Computed values

InGaZnO4 (amorphous, low density, 4.75 g/cm³), O atom (neighbours Ga at 1.81 Å (which has 4 O), In at 2.04 Å (4 O), Zn at 2.40 Å (5 O); 3.43 Å from the defect) at an O vacancy (charge 0; the missing O was bonded to 1 In and 2 Zn; nearest metals In at 2.0 Å, Zn at 2.2 Å, Zn at 2.6 Å, Ga at 3.1 Å and Ga at 3.3 Å); HSE06 ΔSCF on r2SCAN geometries (remark: not checked against measurements; a learned potential made the glass; includes a lasting rearrangement of the glass); core-level O 1s binding-energy shift (relative to its element's mean in the defect-free film): -0.81 eV